DFT results

crystal	symmetry	case	method	remark	result
amorphous Ga-Zn-O with Ga:Zn = 1:1	-	O atom (bonded to 2 Ga and 1 Zn; 2.57 Å from the defect) at an O vacancy (charge 0; the missing O was bonded to 2 Ga and 2 Zn; nearest metals Zn at 1.7 Å, Ga at 1.8 Å, Ga at 1.8 Å, Zn at 2.6 Å and Zn at 3.1 Å)	LAK on r2SCAN geometries	such values missed their lab check; a learned potential made the glass	electric quadrupole coupling constant C_Q of the O-17 nucleus 5.58 MHz
pair of neutral Ca and Te atoms in vacuum	-	lowest electronic state found, spin-unrestricted	scalar-relativistic r2SCAN	-	Nα − Nβ at R = 0.25 Å 2; Nα − Nβ at R = 0.3 Å 2; Nα − Nβ at R = 0.35 Å 2; Nα − Nβ at R = 0.4 Å 0.00; Nα − Nβ at R = 0.45 Å 0.00; Nα − Nβ at R = 0.5 Å 2
O_i defect in amorphous In-Ga-Zn oxide, cation ratio In:Ga:Zn = 1:2:1	-	at a site where it rests at charge 0 as a peroxide ion, with O bonded to Ga at 1.97 Å, Zn at 2.06 Å, and O bonded to In at 2.15 Å, In at 2.16 Å	HSE06 (relaxed in HSE06)	a learned potential made the glass; not checked against measurements, and a related check on crystals missed; one site in one model	transition level ε(0/-) measured down from the CBM 0.16 eV; transition level ε(-/2-) measured down from the CBM 1.53 eV; transition level ε(0/2-) measured from the VBM 1.98 eV; transition level ε(0/-) measured from the VBM 2.66 eV; transition level ε(-/2-) measured from the VBM 1.29 eV
5-atom copper cluster adsorbed on θ-TaN(0001) whose next N sites are all filled by NH	-	unreacted with the surface	GGA-PBEsol	the same calculation in r2SCAN+rVV10 missed its lab check; a lower flat form between the capping groups may have been missed; an idealized termination	energy of the heaped or upright form less the flat-lying form -1.70 eV
bare (110) face of molybdenum	-	reaction Mo(MeCp)(CO)2(NO) → O* + C8H7MoNO2* (Mo(MeCp)(CO)2(NO) = dicarbonyl(methylcyclopentadienyl)(nitrosyl)molybdenum) at a full inhibitor layer of butanethiol (bound by BuSH → C4H9S* + ½ H2; 5.9 per nm²), 1.54 nm² cell, gas at 10 Pa	transition-state theory on r2SCAN+rVV10	not checked against measurements; from a constrained structure, not a true saddle; the top may be a constrained point on the way into the layer; with estimated vibrations	Ea(from adsorbed state, 250 °C) in the Arrhenius rate law 3.71 eV; log10(ν / s⁻¹) of the reaction out of the adsorbed state at 250 °C 10.0; log k (base 10, k in s⁻¹) for the surface reaction from the adsorbed state at 250 °C -25.7; log10 γ (γ = reaction probability per collision) at 250 °C -40.3
gas-phase abstraction Pt(CH3)3Cp + H → Pt(CH2)(CH3)2Cp + H2	-	-	ωB97M-V//ωB97X-D3(BJ)	-	Eckart κ(T) for the highest transition state at T = 100 °C 4.3; Eckart κ(T) for the highest transition state at T = 200 °C 2.4; Eckart κ(T) for the highest transition state at T = 300 °C 1.8; Eckart κ(T) for the highest transition state at T = 400 °C 1.6
a-InGaZnO (In:Ga:Zn = 1:3:6)	-	Zn atom (bonded to 4 O; 3.52 Å from the defect) at an O vacancy (charge 0; the missing O was bonded to 2 Ga and 2 Zn; nearest metals Ga at 1.4 Å, Ga at 1.6 Å, Zn at 2.1 Å, Zn at 2.5 Å and Zn at 3.3 Å)	r²SCAN	such values missed their lab check; a learned potential made the glass	C_Q(⁶⁷Zn) 21.6 MHz; asymmetry ηQ of the quadrupole coupling tensor 0.82
bare W(110)	-	(cyclopentadienyl)tris(dimethylamido)hafnium adsorbed on a full inhibitor layer of pyrrole (bound by pyrrole → C4H4N* + ½ H2; 4.7 per nm²), less one molecule per cell,, 1.48 nm² cell	r2SCAN+rVV10	not checked against measurements	energy of molecular adsorption, with negative values meaning bound -1.19 eV
low-density a-InGaZnO4 (ρ = 5.53 g/cm³)	-	Zn atom (bonded to 4 O; 3.83 Å from the defect) at an O vacancy (charge 0; the missing O was bonded to 3 In; nearest metals In at 1.8 Å, In at 2.3 Å, In at 2.3 Å, Ga at 3.6 Å and Zn at 3.6 Å)	HSE06 on r2SCAN geometries	such values missed their lab check; a learned potential made the glass	C_Q(⁶⁷Zn) 28.1 MHz
aqueous cleavage of the Si-O bond of Si(CH3)3-OSiH3 (a cluster model of a low-k organosilicate) by HF with acetic acid	-	3 further explicit waters, etchant at 1 mol/L, its parts already together, direct path with no adduct	ωB97M-V/SMD//B3LYP-D4	this method missed its lab check	gas-phase electronic energy term in the Gibbs free energy barrier ΔG‡ at 25 °C 83.2 kJ/mol; solvation part of ΔG_act (continuum model, T = 25 °C) -49.6 kJ/mol; zero-point correction to the Gibbs free energy barrier at 25 °C 3.5 kJ/mol; thermal enthalpy contribution to ΔG‡ at 25 °C 1.3 kJ/mol; contribution of the entropy of activation to ΔG‡ at 25 °C (−TΔS‡) 53.6 kJ/mol
0.25 ML O(hcp)/Ru(0001)-(2×2)	-	Si atom (in C6H18N3Si; bonded to 3 N, and to O of the surface) of reacted SiH(NMe2)3 (split into C6H18N3Si (on O) and H (on Ru)), coverage 0.99 per nm²	RPBE ΔSCF on r2SCAN+rVV10 geometries	not checked against measurements; other products may be lower	core-level Si 2p3/2 binding-energy shift (relative to Si bonded to H and 3 N in gaseous SiH(NMe2)3, after adding the adsorbate-free surface's work function) 0.63 eV
gas-phase dissociation SiCpMe⁻ (rearranged) → SiMe⁻ + Cp	-	-	ωB97M-V//ωB97X-D3(BJ)	not checked against measurements	dissociation energy at 0 K 2.55 eV
a free-standing (112) film of 6 cation layers cut from anatase (I41/amd) TiO2	-	with 1 HCl taken up on each face per 29 Å² cell	r2SCAN+rVV10	not checked against measurements	effective coordination number (ECN) in cation layer 1 from the surface, top and bottom averaged 4.9; effective coordination number (ECN) in cation layer 2 from the surface, top and bottom averaged 5.9; effective coordination number (ECN) in cation layer 3 from the surface, top and bottom averaged 6.0
the gas-phase insertion MoO2Cl2 + SiH2 → MoO2(SiH2Cl)Cl	-	-	PBE0-D3(BJ)//ωB97X-D3(BJ)	the same calculation in ωB97M-V missed its lab check on transition metals' reaction enthalpies; a species has a lower, rearranged form	ΔH of reaction at 298 K -217.3 kJ/mol
amorphous In-Ga oxide (In:Ga = 1:5)	-	O atom (bonded to 1 In and 2 Ga at 1.87 to 2.12 Å), defect-free, quenched sample 1	r2SCAN with semicore states	such values missed their lab check; a learned potential made the glass	electric quadrupole coupling constant C_Q of the O-17 nucleus 5.83 MHz
NiAl	#221	freestanding 1.29-nm-diameter nanowire oriented along the [100] direction, 32 atoms per repeat, as Al16Ni16, 300 K, current along the wire	RPBE on rescaled r2SCAN geometries	not checked against measurements	ballistic conductance Gb with EF shifted by -0.2 eV 16.8 G₀; ballistic conductance Gb with EF shifted by -0.1 eV 16.6 G₀; ballistic conductance Gb with EF shifted by +0.1 eV 13.7 G₀; ballistic conductance Gb with EF shifted by +0.2 eV 13.5 G₀